Relaxed structures from a DFT study of these cases:
- an O vacancy with 2 N in place of 2 O beside it near the interface of amorphous SiO2 on amorphous InGaZnO4
- an O vacancy near the interface of amorphous SiO2 on amorphous InGaZnO4

They can include metastable forms and reference structures, such as a clean host or a free molecule. Learned potentials proposed many of the starting structures, and made any amorphous part.

A periodic cell (Ga20In20N2O147Si35Zn20, charge +1, net moment 1 μB), relaxed in HSE06:
244
Lattice="11 0 0 0 11 0 0 0 26.3236" pbc="T T T"
O 6.871 4.573 0.043
Si 9.312 10.109 0.063
O 4.703 10.337 0.103
O 7.622 9.997 0.198
O 9.768 0.583 0.338
O 6.706 1.924 0.427
Zn 8.835 2.166 0.529
Zn 0.467 5.856 0.528
O 1.591 7.514 0.523
O 4.635 3.797 0.59
Ga 6.256 0.18 0.705
O 2.131 2.51 0.712
O 2.064 10.435 0.808
In 5.413 5.838 0.95
O 9.572 6.085 1.009
O 6.712 7.463 1.104
O 10.042 9.101 1.131
Zn 3 3.909 1.93
In 8.686 7.663 1.873
Ga 0.948 8.816 1.868
O 9.088 3.268 2.1
In 1.867 1.043 2.18
O 1.091 4.795 2.15
O 6.024 10.88 2.482
Zn 4.559 9.491 2.648
O 4.289 5.491 2.687
Ga 10.715 3.678 2.792
O 2.687 8.542 2.853
O 10.982 7.571 3.089
O 0.72 10.34 3.122
O 6.015 2.934 3.221
O 3.471 0.017 3.329
O 0.462 2.099 3.331
O 3.149 2.608 3.417
Zn 7.871 2.565 3.369
O 8.212 8.709 3.587
Ga 5.523 4.596 3.793
O 6.981 5.709 3.825
Zn 0.851 5.987 3.823
Zn 3.659 7.086 3.752
Zn 7.415 10.428 3.816
In 4.998 1.301 3.974
O 8.558 0.965 4.225
O 5.125 8.347 4.201
Ga 2.207 9.933 4.165
O 10.369 4.623 4.405
In 10.624 0.704 4.65
Zn 6.844 7.549 4.696
In 9.979 8.255 4.784
O 2.405 6.246 4.986
Ga 2.53 2.284 5.133
In 8.452 5.111 5.212
O 6.185 0.059 5.255
O 1.718 0.644 5.39
O 4.75 4.68 5.476
O 7.339 3.34 5.637
O 8.523 7.101 5.698
O 2.642 9.126 5.727
O 10.614 9.923 5.719
O 4.222 1.962 5.881
Zn 5.075 9.49 5.901
O 1.806 3.655 6.168
Zn 10.843 3.719 6.218
O 0.222 7.152 6.192
In 7.886 1.359 6.341
O 10.071 1.938 6.326
Ga 3.113 5.019 6.308
Ga 1.964 7.611 6.516
Ga 5.723 3.669 6.698
O 6.205 8.103 6.833
O 9.508 4.958 7.126
In 1.949 10.573 7.249
O 3.249 6.544 7.413
O 8.172 10.571 7.366
O 4.274 10.267 7.547
Ga 4.461 1.105 7.623
O 6.044 2.054 7.647
Zn 10.02 9.927 7.564
O 6.498 5.056 7.729
Ga 10.172 6.697 7.652
Ga 7.547 8.876 7.807
O 3.8 3.987 7.916
Zn 5.32 6.739 7.906
O 2.7 1.324 8.161
O 9.253 8.193 8.228
O 1.707 8.678 8.246
Zn 10.282 1.75 8.351
O 8.384 2.458 8.414
Ga 8.155 4.338 8.38
O 0.274 0.049 8.473
Ga 2.28 3.04 8.532
O 0.486 3.293 8.806
O 0.577 6.132 8.809
Ga 6.733 1.882 9.432
In 2.45 7.027 9.449
O 6.855 9.219 9.494
O 4.581 7.617 9.564
In 4.781 9.696 9.596
O 5.012 0.857 9.681
Zn 4.66 4.151 9.723
Ga 10.77 4.75 9.76
N 8.967 5.148 9.851
Zn 0.947 9.619 9.977
O 6.47 3.672 10.132
O 3.054 3.024 10.309
O 7.643 0.893 10.662
O 3.656 5.616 10.677
O 2.916 10.118 10.714
In 8.254 9.954 10.769
O 10.297 10.27 10.862
In 3.269 1.116 11.065
Ga 7.597 5.03 11.065
O 1.472 7.932 11.143
O 0.607 4.916 11.425
O 6.805 6.617 11.53
Ga 4.962 6.779 11.458
O 9.795 2.345 11.555
Zn 2.469 4.321 11.599
Ga 10.674 0.767 11.922
O 1.37 1.392 12.096
In 7.818 2.264 12.19
O 4.693 8.478 12.172
O 5.744 2.21 12.383
In 0.415 6.728 12.556
O 7.441 9.457 12.613
Zn 10.537 3.748 12.651
O 7.673 4.265 12.739
In 2.717 8.903 12.725
Zn 8.008 7.593 12.915
O 3.631 0.944 13.182
O 4.632 5.595 13.182
N 9.922 8.093 13.253
O 9.848 10.848 13.392
O 2.511 4.096 13.526
O 2.292 6.768 13.492
Si 5.136 1.387 13.643
Ga 5.696 9.134 13.623
O 10.22 5.368 13.71
O 1.145 9.63 13.787
O 5.97 0.004 13.889
In 5.993 4.136 14.021
Si 3.207 5.522 14.006
In 1.972 2.035 14.063
Si 10.584 9.548 14.054
Zn 7.917 10.883 14.066
O 8.268 1.824 14.228
O 10.893 2.535 14.154
O 6.749 7.769 14.451
O 4.045 9.143 14.607
O 5.122 2.464 14.819
Si 9.568 2.356 15.072
Si 9.777 5.3 15.275
O 9.173 3.831 15.623
O 6.389 5.315 15.565
O 3.462 5.559 15.585
O 8.72 6.489 15.575
O 10.086 9.64 15.613
Si 7.101 6.715 15.676
O 2.147 1.945 16.027
O 0.117 5.53 16.141
O 9.919 1.264 16.206
Si 4.032 9.598 16.175
O 5.349 10.507 16.397
O 7.874 10.716 16.479
O 2.721 10.436 16.567
Si 9.506 10.764 16.646
O 4.416 3.658 17.131
Si 3.639 5.05 17.114
O 6.683 7.414 17.067
Si 2.48 0.925 17.198
O 4.209 8.359 17.176
Si 6.5 0.118 17.315
O 6.311 1.713 17.459
O 2.142 4.919 17.726
Si 0.603 5.409 17.668
Si 5.308 7.438 17.923
Si 4.963 2.446 18.017
O 4.548 6.027 18.03
O 3.792 1.335 18.07
O 9.99 10.544 18.152
O 1.269 0.846 18.254
O 0.494 6.897 18.303
O 10.627 4.398 18.471
O 6.515 10.468 18.788
Si 10.906 0.578 19.033
O 10.052 1.934 19.241
O 5.783 8.015 19.367
O 5.34 3.01 19.488
O 2.533 8.008 19.603
Si 10.343 3.437 19.739
Si 1.089 7.287 19.742
Si 5.854 9.544 19.934
O 4.3 9.875 20.266
O 3.106 3.966 20.48
O 0.121 8.307 20.535
O 0.225 10.932 20.461
O 9.097 3.978 20.635
O 1.266 5.926 20.576
O 0.647 3.394 20.688
Si 4.684 3.799 20.717
Si 3.289 8.753 20.832
O 5.268 5.302 20.89
Si 1.732 4.489 21.116
Si 0.582 9.642 21.342
O 6.652 9.761 21.304
O 4.015 7.603 21.72
O 2.158 9.522 21.689
O 4.928 2.973 22.079
Si 4.989 6.367 22.071
Si 8.799 3.934 22.223
O 7.517 3.017 22.535
O 6.425 6.962 22.452
O 1.878 4.676 22.711
O 10.825 9.763 22.741
O 8.854 8.037 22.801
Si 6.74 10.368 22.812
O 6.064 0.828 22.945
O 8.523 5.413 22.855
Si 6.098 2.426 23.035
O 10.136 3.432 22.977
O 8.33 10.604 23.066
Si 7.844 6.847 23.167
O 4.336 5.534 23.323
Si 9.404 9.451 23.387
Si 2.894 5.04 23.898
O 6.098 9.382 23.894
O 5.779 2.916 24.549
Si 10.539 3.48 24.543
O 2.368 6.334 24.743
O 0.697 2.388 24.816
O 2.952 3.686 24.799
O 7.61 6.864 24.785
O 9.623 9.383 24.976
O 2.932 0.916 25.119
O 10.866 4.966 25.148
O 2.839 9.089 25.072
O 9.101 3.225 25.29
Si 2.204 2.367 25.417
In 6.251 8.416 25.625
In 8.699 5.287 25.692
Si 2.778 7.58 25.702
Si 3.122 10.479 25.895
Si 5.937 3.246 26.118
O 4.334 7.293 26.178

A periodic cell (Ga20In20N2O147Si35Zn20, charge +1, net moment 1 μB), relaxed in HSE06:
244
Lattice="11 0 0 0 11 0 0 0 26.3236" pbc="T T T"
O 6.874 4.571 0.015
O 4.755 10.337 0.013
Si 9.324 10.115 0.055
O 7.636 10.001 0.19
O 9.781 0.59 0.323
O 6.709 1.92 0.43
Zn 8.831 2.163 0.525
Zn 0.466 5.845 0.5
O 1.58 7.522 0.522
O 4.642 3.794 0.579
Ga 6.265 0.174 0.713
O 2.148 2.508 0.698
O 2.136 10.453 0.813
In 5.421 5.833 0.953
O 9.57 6.083 0.961
O 6.693 7.475 1.101
O 10.048 9.107 1.127
In 8.685 7.658 1.823
Zn 2.991 3.9 1.928
Ga 0.936 8.792 1.884
O 9.053 3.257 2.1
O 1.066 4.774 2.117
In 1.893 1.039 2.183
O 6.008 10.819 2.477
O 4.272 5.459 2.674
Zn 4.559 9.443 2.712
Ga 10.693 3.653 2.765
O 2.693 8.518 2.859
O 10.954 7.562 3.085
O 0.73 10.323 3.109
O 5.974 2.866 3.209
O 0.434 2.069 3.289
O 3.116 2.582 3.419
Zn 7.843 2.554 3.38
O 3.477 10.985 3.368
O 8.178 8.66 3.548
Ga 5.489 4.532 3.784
O 6.966 5.625 3.759
Zn 0.817 5.964 3.782
Zn 3.627 7.037 3.759
Zn 7.413 10.385 3.814
In 5.012 1.235 4.016
O 8.531 0.936 4.214
Ga 2.195 9.908 4.173
O 5.105 8.276 4.268
O 10.351 4.603 4.375
In 10.609 0.684 4.619
Zn 6.821 7.462 4.599
In 9.909 8.212 4.781
O 2.353 6.203 4.949
Ga 2.527 2.256 5.145
In 8.416 5.058 5.198
O 6.192 10.961 5.276
O 1.691 0.622 5.398
O 4.733 4.646 5.465
O 7.312 3.289 5.612
O 8.424 7.053 5.672
O 2.545 9.082 5.736
O 10.461 9.921 5.693
O 4.215 1.923 5.883
Zn 5.111 9.367 5.987
O 1.833 3.617 6.223
Zn 10.867 3.716 6.159
O 0.114 7.118 6.181
In 7.892 1.318 6.33
O 10.083 1.937 6.286
Ga 3.112 5.03 6.306
Ga 1.851 7.567 6.494
Ga 5.677 3.637 6.731
O 9.512 4.906 7.083
O 6.169 8.049 7.072
In 1.95 10.559 7.261
O 2.988 6.469 7.436
O 4.226 10.238 7.53
O 8.13 10.606 7.512
Ga 4.465 1.068 7.616
O 6.075 1.968 7.608
Zn 10.004 9.921 7.572
O 6.569 4.957 7.729
Ga 10.084 6.665 7.666
O 3.914 3.97 7.919
Ga 7.529 8.903 7.907
O 2.714 1.321 8.186
O 9.227 8.194 8.241
O 1.563 8.704 8.247
Zn 10.347 1.763 8.302
Ga 8.199 4.225 8.324
O 8.436 2.36 8.399
Zn 5.68 6.687 8.405
O 0.262 0.057 8.473
Ga 2.344 3.067 8.51
O 0.541 3.298 8.846
O 0.437 6.163 8.86
Ga 6.788 1.714 9.372
In 2.294 7.035 9.405
O 4.325 7.699 9.557
O 6.842 9.113 9.64
In 4.751 9.682 9.592
O 5.031 0.782 9.66
Zn 4.744 4.214 9.783
Ga 10.732 4.724 9.772
N 8.931 5.126 9.789
Zn 0.907 9.653 9.98
O 6.521 3.41 10.141
O 3.13 3.038 10.296
O 6.09 6.048 10.42
O 7.607 0.797 10.745
O 3.354 5.627 10.654
O 2.892 10.153 10.758
Ga 7.477 4.983 10.886
In 8.265 9.88 10.873
O 10.288 10.307 10.922
In 3.263 1.142 11.028
O 1.433 8.018 11.196
Ga 4.686 6.746 11.354
O 9.732 2.415 11.545
O 0.533 4.929 11.452
Zn 2.364 4.233 11.587
Ga 10.647 0.857 11.897
O 1.338 1.539 12.04
In 7.731 2.383 12.066
O 4.743 8.428 12.155
O 5.69 2.317 12.446
O 7.561 4.435 12.636
In 0.476 6.747 12.559
Zn 10.451 3.814 12.661
In 2.748 9.021 12.706
O 7.601 9.325 12.785
O 3.617 0.944 13.149
O 4.615 5.612 13.127
O 2.491 4.122 13.53
O 2.318 6.833 13.529
N 10.337 8.284 13.539
O 9.923 10.976 13.466
Si 5.112 1.372 13.646
Ga 5.752 9.08 13.588
O 10.152 5.481 13.692
O 5.998 10.994 13.738
Zn 8.501 7.934 13.834
O 1.379 10.079 13.843
Zn 7.935 0.011 14.038
In 1.938 2.014 14.038
In 5.92 4.088 13.96
Si 3.204 5.546 13.984
O 8.24 1.945 14.163
O 10.87 2.64 14.172
Si 10.849 9.834 14.18
O 6.707 7.736 14.565
O 4.095 9.158 14.573
O 5.113 2.394 14.868
Si 9.522 2.453 15.05
Si 9.762 5.361 15.261
O 6.386 5.202 15.549
O 9.121 3.924 15.609
O 3.497 5.561 15.565
O 8.671 6.548 15.564
Si 7.018 6.617 15.742
O 10.319 9.858 15.727
O 2.129 1.919 16.004
O 0.085 5.612 16.131
Si 4.081 9.614 16.139
O 9.841 1.422 16.247
O 5.398 10.538 16.323
O 7.916 10.736 16.441
O 2.769 10.428 16.571
Si 9.535 10.906 16.697
O 4.422 3.671 17.135
Si 3.612 5.041 17.098
O 4.283 8.377 17.137
Si 2.49 0.92 17.183
O 6.672 7.25 17.17
Si 6.528 0.128 17.283
O 6.332 1.717 17.468
O 2.1 4.879 17.662
Si 0.596 5.462 17.652
Si 4.974 2.453 18.011
Si 5.271 7.414 17.969
O 3.801 1.344 18.051
O 4.441 6.043 18.062
O 1.274 0.838 18.239
O 9.933 10.673 18.222
O 0.578 6.961 18.266
O 10.584 4.509 18.479
O 6.532 10.431 18.733
Si 10.926 0.656 19.073
O 10.096 2.027 19.257
O 5.75 8.019 19.395
O 5.349 3.016 19.483
O 2.598 8.09 19.584
Si 10.336 3.537 19.75
Si 1.158 7.36 19.71
Si 5.883 9.559 19.927
O 4.35 9.933 20.303
O 0.258 0.011 20.498
O 3.111 3.97 20.462
O 1.347 6.003 20.547
O 0.173 8.379 20.483
O 0.642 3.503 20.684
Si 4.688 3.806 20.712
O 9.084 4.052 20.651
Si 3.332 8.804 20.846
O 5.257 5.315 20.884
Si 1.765 4.557 21.102
Si 0.615 9.691 21.34
O 6.724 9.777 21.269
O 4.034 7.632 21.726
O 2.19 9.567 21.692
O 4.93 2.979 22.073
Si 5.002 6.385 22.068
Si 8.799 3.954 22.241
O 6.454 6.96 22.416
O 7.515 3.033 22.524
O 1.905 4.734 22.694
O 10.85 9.758 22.735
O 8.876 8.037 22.8
Si 6.778 10.371 22.79
O 6.088 0.826 22.909
O 8.53 5.414 22.928
Si 6.103 2.423 23.024
O 10.138 3.422 22.966
O 8.365 10.614 23.059
Si 7.847 6.868 23.181
O 4.357 5.562 23.331
Si 9.429 9.453 23.385
O 6.137 9.365 23.849
Si 2.912 5.063 23.899
O 5.785 2.893 24.543
Si 10.549 3.47 24.533
O 0.714 2.385 24.798
O 2.96 3.695 24.778
O 2.374 6.343 24.753
O 7.592 6.898 24.792
O 9.647 9.386 24.971
O 2.952 0.924 25.093
O 10.876 4.961 25.12
O 2.842 9.094 25.066
O 9.113 3.216 25.282
Si 2.221 2.372 25.404
In 8.694 5.284 25.645
In 6.217 8.448 25.625
Si 2.776 7.592 25.711
Si 3.155 10.491 25.873
Si 5.942 3.24 26.11
O 4.327 7.302 26.192

A periodic cell (Ga20In20N2O147Si35Zn20), relaxed in HSE06:
244
Lattice="11 0 0 0 11 0 0 0 26.3236" pbc="T T T"
O 6.878 4.558 0.02
Si 9.325 10.102 0.048
O 4.762 10.328 0.009
O 7.637 9.986 0.185
O 9.773 0.583 0.297
O 6.71 1.905 0.425
Zn 8.83 2.154 0.55
Zn 0.472 5.833 0.512
O 1.588 7.51 0.524
O 4.645 3.784 0.583
Ga 6.27 0.16 0.72
O 2.162 2.497 0.706
O 2.143 10.448 0.814
In 5.428 5.819 0.968
O 9.576 6.075 0.961
O 6.71 7.455 1.095
O 10.056 9.102 1.119
In 8.703 7.651 1.832
Zn 2.987 3.895 1.949
Ga 0.951 8.782 1.896
O 9.039 3.253 2.116
O 1.062 4.763 2.123
In 1.904 1.031 2.197
O 6.019 10.799 2.48
O 4.272 5.448 2.677
Zn 4.573 9.43 2.738
Ga 10.687 3.644 2.775
O 2.704 8.509 2.863
O 10.953 7.55 3.078
O 0.744 10.311 3.108
O 5.965 2.85 3.196
O 0.414 2.046 3.265
O 3.106 2.575 3.433
Zn 7.84 2.56 3.425
O 3.49 10.978 3.368
O 8.186 8.658 3.542
O 6.97 5.608 3.745
Ga 5.492 4.516 3.787
Zn 0.81 5.954 3.807
Zn 3.629 7.029 3.778
Zn 7.424 10.38 3.831
In 5.023 1.222 4.033
O 8.538 0.929 4.226
Ga 2.204 9.909 4.186
O 5.114 8.259 4.282
O 10.353 4.593 4.382
In 10.619 0.684 4.635
Zn 6.828 7.449 4.589
In 9.912 8.202 4.788
O 2.357 6.187 4.947
Ga 2.551 2.252 5.173
In 8.413 5.047 5.212
O 6.192 10.941 5.279
O 1.711 0.616 5.393
O 4.738 4.641 5.463
O 7.313 3.272 5.581
O 8.421 7.043 5.65
O 2.575 9.071 5.734
O 10.489 9.907 5.679
O 4.242 1.924 5.896
Zn 5.133 9.352 6.023
O 1.842 3.618 6.227
Zn 10.878 3.721 6.186
O 0.12 7.097 6.171
O 10.094 1.943 6.286
Ga 3.12 5.036 6.313
In 7.913 1.324 6.354
Ga 1.845 7.581 6.526
Ga 5.671 3.634 6.743
O 9.513 4.901 7.081
O 6.206 8.062 7.108
In 1.996 10.553 7.271
O 3.006 6.477 7.433
O 8.172 10.601 7.489
O 6.103 1.973 7.615
Zn 10.044 9.906 7.571
O 4.246 10.239 7.556
Ga 4.494 1.068 7.655
O 6.592 4.962 7.701
Ga 10.102 6.649 7.68
O 3.929 3.972 7.913
Ga 7.556 8.925 7.957
O 2.733 1.338 8.167
O 9.252 8.188 8.226
O 1.558 8.691 8.22
Zn 10.363 1.752 8.317
Ga 8.203 4.224 8.343
O 0.303 0.065 8.422
O 8.453 2.36 8.408
Zn 5.716 6.698 8.435
Ga 2.35 3.074 8.517
O 0.544 3.3 8.846
O 0.473 6.135 8.836
Ga 6.803 1.729 9.406
In 2.316 7.038 9.414
O 4.345 7.717 9.555
O 5.047 0.809 9.662
O 6.892 9.171 9.683
In 4.785 9.697 9.653
Zn 4.74 4.212 9.798
Ga 10.745 4.729 9.795
N 8.946 5.152 9.779
Zn 0.924 9.656 10.007
O 6.529 3.454 10.117
O 3.124 3.052 10.293
O 6.145 6.125 10.435
O 3.41 5.614 10.633
O 2.903 10.185 10.74
O 7.618 0.823 10.783
O 10.307 10.444 10.805
Ga 7.5 5.021 10.895
In 3.243 1.165 11.049
In 8.326 9.901 10.966
O 1.475 8.016 11.146
Ga 4.704 6.768 11.363
O 9.729 2.501 11.526
O 0.542 4.987 11.46
Zn 2.357 4.267 11.587
Ga 10.64 0.93 11.877
O 1.331 1.621 12.022
In 7.741 2.413 12.102
O 4.721 8.46 12.15
O 5.684 2.342 12.444
O 7.536 4.466 12.637
In 0.387 6.828 12.578
Zn 10.477 3.849 12.679
In 2.709 9.002 12.712
O 7.519 9.395 12.807
O 4.603 5.648 13.128
O 3.598 0.983 13.158
N 10.236 8.324 13.305
O 9.876 0.053 13.384
O 2.493 4.135 13.526
O 2.294 6.843 13.502
Ga 5.742 9.108 13.592
Si 5.093 1.414 13.654
O 10.121 5.451 13.718
O 1.302 10.096 13.735
O 5.956 0.039 13.799
Zn 8.509 7.934 13.794
Zn 7.918 0.034 14.015
In 1.91 2.023 14.04
In 5.903 4.131 13.963
Si 3.18 5.57 13.974
Si 10.743 9.76 13.986
O 8.213 1.979 14.184
O 10.859 2.647 14.179
O 6.722 7.723 14.532
O 4.087 9.155 14.584
O 5.08 2.45 14.865
Si 9.513 2.459 15.062
Si 9.747 5.359 15.283
O 6.359 5.227 15.568
O 3.473 5.578 15.56
O 8.665 6.53 15.636
O 10.235 9.857 15.579
O 9.121 3.916 15.656
Si 7.021 6.635 15.738
O 2.131 1.961 16.008
O 0.088 5.59 16.141
Si 4.06 9.625 16.142
O 9.834 1.412 16.241
O 5.382 10.529 16.359
O 2.751 10.459 16.549
O 7.902 10.734 16.452
Si 9.538 10.871 16.618
O 4.428 3.687 17.139
Si 3.608 5.051 17.086
O 6.636 7.306 17.144
Si 2.489 0.946 17.172
O 4.222 8.394 17.16
Si 6.529 0.13 17.287
O 6.333 1.723 17.46
O 2.106 4.875 17.675
Si 0.593 5.434 17.654
O 3.803 1.355 18.044
Si 4.978 2.46 17.998
Si 5.244 7.435 17.954
O 4.435 6.054 18.056
O 9.984 10.62 18.137
O 1.289 0.866 18.247
O 0.555 6.925 18.291
O 10.599 4.462 18.486
O 6.523 10.456 18.755
Si 10.922 0.616 19.025
O 10.077 1.976 19.253
O 5.729 8.028 19.388
O 5.356 3.012 19.479
O 2.578 8.064 19.601
Si 10.338 3.484 19.744
Si 1.145 7.318 19.727
Si 5.863 9.565 19.924
O 4.327 9.929 20.307
O 0.238 10.952 20.45
O 3.106 3.927 20.472
O 0.159 8.322 20.518
O 1.348 5.96 20.561
O 0.638 3.452 20.692
Si 4.688 3.792 20.706
O 9.089 4.007 20.65
Si 3.317 8.793 20.849
O 5.236 5.31 20.876
Si 1.758 4.511 21.108
Si 0.598 9.662 21.329
O 6.697 9.768 21.276
O 4.029 7.63 21.735
O 2.171 9.552 21.695
O 4.945 2.973 22.071
Si 4.993 6.376 22.064
Si 8.806 3.93 22.24
O 6.45 6.941 22.411
O 7.526 3.007 22.539
O 1.902 4.697 22.701
O 10.83 9.764 22.723
O 8.869 8.025 22.791
Si 6.759 10.356 22.795
O 6.074 0.813 22.927
O 8.532 5.399 22.904
Si 6.106 2.411 23.031
O 10.142 3.409 22.979
O 8.346 10.598 23.063
Si 7.846 6.848 23.171
O 4.352 5.55 23.326
Si 9.416 9.441 23.379
Si 2.91 5.048 23.9
O 6.124 9.343 23.852
O 5.785 2.891 24.545
Si 10.554 3.461 24.545
O 2.376 6.335 24.748
O 0.721 2.378 24.81
O 2.967 3.687 24.787
O 7.595 6.875 24.782
O 9.642 9.367 24.964
O 2.958 0.916 25.094
O 10.882 4.955 25.124
O 2.849 9.084 25.07
O 9.122 3.207 25.3
Si 2.229 2.362 25.414
In 6.222 8.431 25.629
In 8.696 5.273 25.654
Si 2.782 7.58 25.713
Si 3.161 10.482 25.878
Si 5.944 3.228 26.116
O 4.334 7.284 26.192

A periodic cell (Ga20In20N2O147Si35Zn20), relaxed in HSE06:
244
Lattice="11 0 0 0 11 0 0 0 26.3236" pbc="T T T"
O 6.873 4.556 0.059
Si 9.314 10.087 0.051
O 4.714 10.33 0.087
O 7.623 9.972 0.179
O 9.752 0.571 0.298
O 6.705 1.907 0.414
Zn 0.477 5.847 0.545
O 1.605 7.502 0.524
Zn 8.84 2.156 0.56
O 4.632 3.786 0.592
Ga 6.266 0.161 0.701
O 2.147 2.489 0.715
O 2.079 10.419 0.806
In 5.417 5.823 0.966
O 9.583 6.083 1.015
O 6.722 7.445 1.105
O 10.05 9.095 1.125
Zn 3.013 3.896 1.947
In 8.7 7.658 1.882
Ga 0.99 8.805 1.879
O 9.094 3.277 2.11
O 1.114 4.785 2.148
In 1.91 1.029 2.196
O 6.066 10.851 2.476
O 4.313 5.479 2.701
Zn 4.617 9.463 2.693
Ga 10.735 3.669 2.794
O 2.743 8.527 2.855
O 0.024 7.559 3.083
O 0.769 10.321 3.118
O 6.032 2.927 3.199
O 3.523 0.002 3.32
O 0.458 2.07 3.283
O 3.162 2.588 3.421
Zn 7.896 2.589 3.421
O 8.244 8.702 3.587
Ga 5.564 4.59 3.8
O 7.024 5.7 3.815
Zn 0.891 5.978 3.845
Zn 3.699 7.078 3.786
Zn 7.47 10.428 3.816
In 5.042 1.288 3.977
O 8.599 0.966 4.221
O 5.176 8.322 4.243
Ga 2.253 9.93 4.169
O 10.413 4.62 4.402
In 10.67 0.709 4.657
Zn 6.895 7.537 4.719
In 10.02 8.243 4.785
O 2.445 6.236 5
O 6.233 0.044 5.243
Ga 2.597 2.281 5.167
In 8.498 5.102 5.22
O 1.776 0.638 5.367
O 4.796 4.686 5.48
O 7.386 3.334 5.588
O 8.566 7.085 5.683
O 2.692 9.115 5.72
O 10.624 9.924 5.691
O 4.299 1.971 5.878
Zn 5.167 9.482 5.944
O 1.855 3.666 6.154
Zn 10.901 3.737 6.235
O 0.268 7.144 6.19
In 7.947 1.358 6.343
O 10.117 1.963 6.304
Ga 3.164 5.02 6.334
Ga 2.006 7.617 6.541
Ga 5.767 3.659 6.693
O 6.294 8.124 6.907
O 9.555 4.959 7.135
In 2.064 10.572 7.246
O 3.308 6.551 7.423
O 8.228 10.586 7.384
O 6.146 2.047 7.607
Zn 10.088 9.934 7.565
O 4.341 10.261 7.561
Ga 4.553 1.102 7.657
O 6.55 5.044 7.722
Ga 10.228 6.697 7.667
O 3.857 3.987 7.926
Zn 5.38 6.752 7.939
Ga 7.615 8.912 7.916
O 2.78 1.356 8.106
O 9.33 8.204 8.22
O 1.761 8.678 8.234
Zn 10.359 1.748 8.335
O 0.376 0.083 8.359
O 8.467 2.462 8.41
Ga 8.2 4.339 8.4
Ga 2.344 3.034 8.582
O 0.545 3.3 8.841
O 0.624 6.122 8.811
Ga 6.853 1.826 9.408
In 2.494 7.049 9.462
O 5.117 0.873 9.609
O 4.637 7.641 9.586
O 6.99 9.235 9.621
Zn 4.724 4.149 9.744
In 4.898 9.715 9.66
Ga 10.793 4.76 9.786
N 8.987 5.184 9.862
Zn 1.063 9.697 10.004
O 6.532 3.625 10.132
O 3.134 3.037 10.335
O 7.743 0.839 10.662
O 3.685 5.617 10.673
O 3.023 10.217 10.716
O 10.421 10.504 10.682
In 8.455 9.895 10.968
Ga 7.609 5.034 11.074
O 1.552 7.997 11.113
In 3.451 1.176 11.176
O 0.608 4.993 11.447
O 9.73 2.508 11.536
Ga 4.95 6.804 11.482
Zn 2.446 4.338 11.596
O 6.78 6.596 11.559
Ga 10.696 0.959 11.808
O 1.402 1.568 12.046
O 5.592 1.903 12.234
In 7.724 2.225 12.17
O 4.653 8.489 12.218
In 0.298 6.856 12.508
Zn 10.49 3.848 12.671
O 7.535 4.211 12.727
O 7.318 9.52 12.677
N 9.826 8.254 12.849
In 2.677 8.931 12.772
Zn 8.008 7.627 12.921
O 4.568 5.665 13.217
O 9.762 10.979 13.158
O 3.543 0.877 13.332
O 2.478 4.128 13.533
O 2.191 6.802 13.505
Si 5.079 1.338 13.67
O 10.123 5.437 13.718
Ga 5.661 9.141 13.675
Si 10.435 9.578 13.74
O 1.035 9.712 13.679
Si 3.122 5.572 14.011
O 5.904 0 14.083
In 1.898 2.071 14.056
O 10.827 2.582 14.146
In 5.953 4.269 14.073
Zn 7.879 10.888 14.062
O 8.188 1.838 14.214
O 6.725 7.756 14.469
O 5.142 2.543 14.711
O 3.996 9.116 14.661
Si 9.49 2.389 15.039
Si 9.723 5.328 15.284
O 9.853 9.732 15.326
O 9.087 3.86 15.6
O 3.402 5.594 15.594
O 6.356 5.36 15.663
O 8.694 6.514 15.683
Si 7.08 6.762 15.729
O 2.127 1.983 16.022
O 0.084 5.477 16.144
O 9.843 1.294 16.174
Si 3.96 9.587 16.22
O 5.277 10.464 16.515
O 7.814 10.717 16.534
Si 9.45 10.763 16.52
O 2.659 10.456 16.582
O 4.398 3.667 17.093
Si 3.608 5.055 17.106
O 6.615 7.492 17.093
Si 2.444 0.959 17.188
O 4.091 8.339 17.224
Si 6.456 0.114 17.359
O 6.268 1.715 17.449
O 2.12 4.891 17.737
Si 0.571 5.349 17.666
Si 5.237 7.451 17.94
Si 4.931 2.463 18
O 4.518 6.016 18.041
O 10.052 10.481 17.982
O 3.753 1.364 18.069
O 1.246 0.908 18.258
O 0.441 6.829 18.324
O 10.616 4.314 18.468
Si 10.868 0.52 18.946
O 6.472 10.509 18.858
O 9.988 1.853 19.227
O 5.713 8.027 19.388
O 5.317 3.033 19.467
O 2.478 7.951 19.631
Si 10.319 3.35 19.728
Si 1.04 7.213 19.761
Si 5.786 9.554 19.958
O 4.225 9.869 20.282
O 0.162 10.822 20.357
O 3.076 3.909 20.501
O 9.083 3.909 20.632
O 1.222 5.848 20.587
O 0.065 8.213 20.569
O 0.62 3.307 20.688
Si 4.661 3.793 20.712
Si 3.23 8.728 20.842
O 5.213 5.309 20.876
Si 1.692 4.414 21.127
Si 0.514 9.589 21.309
O 6.577 9.746 21.338
O 3.974 7.6 21.744
O 2.085 9.49 21.686
O 4.944 2.969 22.067
Si 4.949 6.359 22.072
Si 8.791 3.901 22.22
O 6.389 6.939 22.461
O 7.524 2.968 22.554
O 1.843 4.623 22.722
O 10.751 9.78 22.696
O 8.495 5.392 22.806
O 8.813 8.019 22.794
Si 6.68 10.35 22.842
O 6.016 0.814 22.981
Si 6.088 2.413 23.046
O 10.129 3.427 22.99
O 8.269 10.58 23.099
Si 7.818 6.815 23.157
O 4.303 5.507 23.31
Si 9.359 9.434 23.383
Si 2.867 5.015 23.897
O 6.039 9.354 23.911
O 5.771 2.929 24.55
Si 10.534 3.469 24.556
O 2.354 6.32 24.735
O 0.693 2.376 24.825
O 2.946 3.667 24.804
O 7.602 6.825 24.777
O 9.624 9.353 24.963
O 2.927 0.896 25.11
O 2.849 9.07 25.069
O 10.865 4.955 25.158
O 9.1 3.214 25.307
Si 2.202 2.347 25.424
In 6.247 8.392 25.635
In 8.699 5.272 25.717
Si 2.783 7.56 25.697
Si 3.133 10.463 25.893
Si 5.935 3.234 26.125
O 4.338 7.261 26.166
